Q: What does r2SCAN give for Cr at the Σ5 (310)[001] symmetric tilt grain boundary in fcc Rh (substituting on the most compressed Rh site, one solute atom per 0.91 nm²) (remark: this method missed its lab check)?
A: The solute binding energy relative to a substitutional site in bulk Rh, negative if bound is -0.09 eV.